crystal, symmetry, functional, reflectance at 450 nm [%], reflectance at 550 nm [%], reflectance at 633 nm [%], reflectance at 650 nm [%]
La2Ir4SnSi3, P-4m2, r2SCAN, 43, 48, 49, 51
LaPdPtSb2 (lanthanum palladium platinum antimonide), P4/nmm, r2SCAN, 46, 52, 48, 47
ZrCuAu2Zn2, P-3m1, r2SCAN, 50, 52, 54, 56
Li-Y-Al compound LiY6Al5, Cmmm, r2SCAN, 56, 59, 59, 59
BiU2N2 (bismuth uranium nitride), I4/mmm, r2SCAN, 42, 45, 42, 42
Sc-Au-Zn compound ScAuZn, P-6m2, r2SCAN, 51, 48, 56, 57
TiV2Fe3, P4/mmm, r2SCAN, 50, 48, 50, 51
La2Rh3CuP4 (lanthanum rhodium copper phosphide), P-4m2, r2SCAN, 38, 36, 43, 45
Y-Mg-Ni-Zn compound YMgNiZn, F-43m, r2SCAN, 33, 49, 61, 61
Er-Cd-Ga compound ErCdGa, P-62m, r2SCAN, 58, 54, 55, 55
La2Ge3 (lanthanum germanide), Immm, r2SCAN, 53, 54, 56, 57
Sr-Mg-Ni-In compound SrMgNi2In4, Amm2, r2SCAN, 55, 55, 56, 56
Ba-Sr-Au compound BaSr2Au9, R-3m, r2SCAN, 47, 60, 71, 72
MnNi2Cu, P4/mmm, r2SCAN, 60, 62, 64, 63
Ti-Mo-Sn compound Ti2MoSn, P4/mmm, r2SCAN, 51, 55, 58, 58
Pu3GeC, P6_3/mmc, r2SCAN, 44, 48, 48, 49